Computed values

When IrAl7 (Pmmm) is calculated with PBEsol, the min. optical phonon freq. at Γ (imag. as negative) is 85.42 cm^-1. When CuNa$_2$As (Cmcm) (ε_[001] = -1%, uniaxial) is calculated with r2SCAN, the min. optical phonon freq. at Γ (imag. as negative) is 97.22 cm^-1. We ran HSE06 on WO$_3$ (P2$_1$/c) (applied [001]–[010] shear of +1.2%) and found that its min. optical phonon freq. at Γ (imag. as negative) is 23.30 cm^-1. We ran HSE06 on GaCu$_2$Ca$_3$ (P4/mmm) and found that its min. optical phonon freq. at Γ (imag. as negative) is 69.98 cm^-1. We ran rVV10 on Sn2PtSe6 (P-31m) (+0.75% biaxial strain in the (0001) plane) and found that its min. optical phonon freq. at Γ (imag. as negative) is 52.45 cm^-1. When Sn$_2$AsTe (R-3m) is calculated with MACE-MPA-0 (machine-learned potential), the min. optical phonon freq. at Γ (imag. as negative) is 35.93 cm^-1. We ran PBEsol on CuIn (P6$_3$/mmc) (under 10 GPa) and found that its min. optical phonon freq. at Γ (imag. as negative) is 128.1 cm^-1. We ran LDA on BiLa$_2$Sb (P4/mmm) and found that its min. optical phonon freq. at Γ (imag. as negative) is 55.99 cm^-1.